Simulation summary

4H-SiC, O_i–B_C, 4H polytype, charge +2, spin 1/2, on the quasi-cubic site of C, about Cs symmetry, nucleus: C with 4 Si at 1.85 to 1.90 Å, 2.87 Å from the atom with the most spin, mean of 2 alike
functional: HSE06
¹³C Fermi contact term a: 5.27 MHz
dipolar ¹³C hyperfine coupling constant T (A∥ = a_iso + 2T): 5.00 MHz
Voronoi spin population of the atom: 0.042 electrons
integrated s spin density inside the atomic PAW sphere: 0.002 electrons
l = 1 component of the spin population in the atom's PAW sphere: 0.025 electrons